Calculations on the neutral Cu_{Si} defect in tetragonal lutetium copper silicide (LuCu2Si2) (space group #139) (25 atoms per supercell, pure elements as reference) with HSE06 hybrid DFT (remark: doubtful: it includes the strain energy of another functional's geometry) yield an energy of formation of 1.18 eV. With MACE-MPA-0 (machine-learned potential), we obtain for orthorhombic Co-Ga compound Co5Ga6 (space group #71) a wavenumber of the lowest-lying optical phonon at the Brillouin zone centre (negative if imaginary) of 106.0 1/cm. Calculations on tetragonal Mg3BN3(110) surface (space group #123) (4.4 Å thick layer) with HSE06 hybrid DFT yield an E_vac − E_CBM of 2.74 eV. Calculations on tetragonal zirconium molybdenum tungsten germanide (Zr8MoWGe6) (space group #121) with DFT (PBEsol) yield a K_0 of 154 GPa. Calculations on the neutral In_{Co} defect in trigonal Zr-Co-In compound Zr3Co2In3 (space group #157) (periodic cell with 24 atoms) with r²SCAN+rVV10 yield a near-Fermi-level density of states (DOS, window half-width ≈ 0.4 eV) of 0.509 states/eV per atom. With DFT (PBEsol), we obtain for the Co_{Ni} defect in cubic Nb-Ni compound Nb3Ni (space group #223) (site fraction 1/8) a near-Fermi-level density of states (DOS, window half-width ≈ 0.4 eV) of 1.119 states/eV per atom. With DFT (PBEsol), we obtain for tetragonal Ti-Co compound Ti2Co(100) surface (space group #140) (8.7 Å thick layer) a γ_surf of 2.42 J m⁻². With HSE06 hybrid DFT, we obtain for Cu substituting for Mg in Mg2Hf2Ti (space group I4/mmm) (1 in 10) a substitution energy of 0.26 eV. With r2SCAN meta-GGA, we obtain for rhombohedral La-Ni-In compound LaNi2In(11-20) surface (space group #166) (6.6 Å thick layer) a γ_surf of 1.22 J m⁻². Calculations on the neutral Zr_{i} defect in monoclinic zirconium tantalum carbide (Zr2TaC2) (space group #15) (30 atoms per supercell, pure elements as reference) with HSE06 hybrid DFT (remark: doubtful: it includes the strain energy of another functional's geometry) yield an energy of formation of 4.81 eV. Calculations on the neutral O_{i} defect in tetragonal Ru-Co-Ni compound RuCo2Ni (space group #123) (periodic cell with 32 atoms) with BEEF-vdW yield a near-Fermi-level density of states (DOS, window half-width ≈ 0.4 eV) of 1.242 states/eV per atom, a spin polarization around the Fermi energy of -15.07 %, a net μ_spin per cell of 39.5 Bohr magnetons and a largest on-site spin moment of 1.656 Bohr magnetons. Calculations on orthorhombic Mn-Fe-Ni compound MnFe2Ni3(110) surface (space group #38) (4.9 Å thick layer) with HSE06 hybrid DFT (remark: doubtful: it includes the strain energy of another functional's geometry) yield a γ_surf of 1.81 J m⁻².